First-principles data

We ran HSE06 hybrid DFT on a V_Ge^× center in Ag4SrGe2 in P2/m (28-atom simulation cell) and found that its density of states within about 0.4 eV of the Fermi level is 0.290 states/eV per atom.